SiO2 on the polar faces of GaN, Ga atom (bonded to 3 N at 1.91 to 1.93 Å and 1 Cl at 2.46 Å; bonded to the added Cl; 0.8 Å into the GaN from the interface at the Ga face (0001) of GaN) at a Ga dangling bond (backed by three N) with added Cl (charge 0; 0.1 Å into the amorphous SiO2 from the interface at the Ga face (0001) of GaN) in a stack | HSE06 ΔSCF (remark: atoms' shifts narrowly missed their lab check; one small model of the interface) | core-level Ga 2p binding-energy shift (relative to the mean line inside the GaN without the defect): 0.69 eV
a-Ga2O3, Ga atom (neighbours O at 1.86, 1.87, 1.90, 1.91 and 2.22 Å; nearest metal Ga at 2.86 Å; 3.27 Å from the defect) at an O vacancy (charge +2; the missing O was bonded to 3 Ga; nearest metals Ga at 1.8 Å, Ga at 2.1 Å, Ga at 2.4 Å, Ga at 2.8 Å and Ga at 3.3 Å) | HSE06 ΔSCF on r2SCAN geometries (remark: not checked against measurements; a learned potential made the glass; the structure isn't a minimum in HSE06; includes a lasting rearrangement of the glass; without the cell's charged background, about 0.2 eV higher per unit of positive charge) | core-level Ga 2p binding-energy shift (relative to its element's mean in the defect-free film): 0.39 eV
Al2O3 on Al0.25Ga0.75N(0001), Ga atom (bonded to 3 N at 1.97 to 2.02 Å; 1.9 Å from the defect's centre; 3.4 Å into the Al0.25Ga0.75N from the interface at the Ga face (0001) of Al0.25Ga0.75N) at an N vacancy (charge 0; spin moment 1 μB; 4.0 Å into the Al0.25Ga0.75N from the interface at the Ga face (0001) of Al0.25Ga0.75N) in a stack | PBEsol ΔSCF on HSE06 geometries (remark: atoms' shifts narrowly missed their lab check; one small model of the interface; the glass has partly ordered; the mean of any spin-split line) | core-level Ga 2p binding-energy shift (relative to the same atom without the defect): -0.38 eV
amorphous Ga-Zn mixed oxide with a molar Ga-to-Zn ratio of 1:5, Ga atom (neighbours O at 1.79, 1.86 and 1.90 Å; H at 1.59 Å; nearest metal Zn at 3.00 Å; 1.59 Å from the defect) at an O vacancy holding one H (charge -1; as H on metal; the missing O was bonded to 1 Ga and 3 Zn; nearest metals Ga at 1.7 Å, Zn at 1.8 Å, Zn at 2.3 Å, Zn at 2.6 Å and Zn at 3.1 Å) | r2SCAN ΔSCF (remark: not checked against measurements; a learned potential made the glass; it may ionize in a larger cell; metals trap two of the electrons, and in HSE06 such forms are almost never as stable as charge +1; without the cell's charged background, about 0.2 eV higher per unit of positive charge) | core-level Ga 2p binding-energy shift (relative to its element's mean in the defect-free film): -0.14 eV
CuAu-I ordered In0.5Ga0.5As, S-vacancy pair (S_As–V_Ga), In and Ga in alternate (001) planes (the real alloy is mostly random), charge -2, atom: Ga with 1 S at 2.35 Å and 3 As at 2.46 to 2.48 Å, 2.4 Å from the defect | PBEsol ΔSCF on r2SCAN geometries (remark: such values missed their lab check, which had only other elements; one k-point can split like atoms by about 0.3 eV) | core-level Ga 2p binding-energy shift (relative to the perfect crystal): -0.18 eV
amorphous Ga-Zn oxide (Ga:Zn = 5:1), Ga atom (with a share of the trapped electrons; neighbours O at 1.84, 1.84 and 1.87 Å; nearest metal Ga at 2.40 Å; 1.68 Å from the defect) at an O vacancy (charge 0; the missing O was bonded to 2 Ga and 1 Zn; nearest metals Ga at 1.6 Å, Ga at 1.7 Å, Zn at 2.6 Å, Ga at 3.0 Å and Ga at 3.3 Å) | HSE06 ΔSCF on r2SCAN geometries (remark: not checked against measurements; a learned potential made the glass) | core-level Ga 2p binding-energy shift (relative to its element's mean in the defect-free film): -0.72 eV
amorphous In-Ga mixed oxide with a molar In-to-Ga ratio of 1:2, Ga atom (neighbours O at 1.77, 1.78 and 1.78 Å; nearest metal Ga at 2.88 Å; 2.45 Å from the defect) at an O vacancy (charge +2; the missing O was bonded to 3 Ga; nearest metals Ga at 2.1 Å, Ga at 2.4 Å, Ga at 2.5 Å, In at 3.2 Å and Ga at 3.3 Å) | HSE06 ΔSCF on r2SCAN geometries (remark: not checked against measurements; a learned potential made the glass; without the cell's charged background, about 0.2 eV higher per unit of positive charge) | core-level Ga 2p binding-energy shift (relative to its element's mean in the defect-free film): 1.08 eV
amorphous In-Ga mixed oxide with a molar In-to-Ga ratio of 1:5, Ga atom (neighbours O at 1.86, 1.89 and 1.90 Å; H at 1.54 Å; nearest metal Ga at 3.09 Å; 1.54 Å from the defect) at an O vacancy holding one H (charge -1; as H on metal; the missing O was bonded to 3 Ga; nearest metals Ga at 1.7 Å, Ga at 1.8 Å, Ga at 2.2 Å, In at 3.2 Å and Ga at 3.4 Å) | LAK ΔSCF on r2SCAN geometries (remark: not checked against measurements; a learned potential made the glass; metals trap two of the electrons, and in HSE06 such forms are almost never as stable as charge +1; without the cell's charged background, about 0.2 eV higher per unit of positive charge) | core-level Ga 2p binding-energy shift (relative to its element's mean in the defect-free film): 0.22 eV